DFT results

We ran LAK on r²SCAN geometries on an O atom (bonded to 1 In and 3 Zn; 2.92 Å from the defect) at an O vacancy holding one H (charge -1; as H on metal; the missing O was bonded to 3 In; nearest metals In at 1.9 Å, In at 1.9 Å, In at 2.0 Å, Zn at 2.9 Å and Ga at 3.5 Å) in a-InGaZnO<sub>4</sub> obtained at a quenching rate of 3 K ps⁻¹ (remark: such values missed their lab check; a learned potential made the glass; metals trap two of the electrons, and in HSE06 such forms are almost never as stable as charge +1; includes a lasting rearrangement of the glass) and found that its quadrupole coupling C_Q of ¹⁷O is -2.12 MHz. We ran HSE06 on r²SCAN geometries on an O atom (bonded to 4 In; 2.81 Å from the defect) at interstitial H (charge -1; as H on metal; nearest metals In at 1.9 Å, In at 2.0 Å, Ga at 2.8 Å, In at 3.0 Å and In at 3.1 Å) in amorphous phase of In-Ga-Zn-O with 4:1:1 cation stoichiometry (remark: such values missed their lab check; a learned potential made the glass; usually not the lowest form at this charge) and found that its quadrupole coupling C_Q of ¹⁷O is 2.36 MHz. We ran LAK on r²SCAN geometries on an O atom (bonded to 2 In and 2 Zn at 2.02 to 2.14 Å) in amorphous In-Ga-Zn oxide (In:Ga:Zn = 2:1:2) (defect-free, quenched sample 3) (remark: such values missed their lab check; a learned potential made the glass) and found that its quadrupole coupling C_Q of ¹⁷O is -1.41 MHz. We ran r2SCAN on an O atom (bonded to 1 In and 2 Ga; 2.94 Å from the defect) at interstitial H (charge +1; as a hydroxyl; nearest metals Zn at 2.4 Å, Zn at 2.6 Å, In at 2.7 Å, In at 2.7 Å and In at 2.8 Å) in amorphous In-Ga-Zn oxide (In:Ga:Zn = 2:2:1) (remark: such values missed their lab check; a learned potential made the glass) and found that its quadrupole coupling C_Q of ¹⁷O is 5.20 MHz and its field-gradient asymmetry η is 0.06.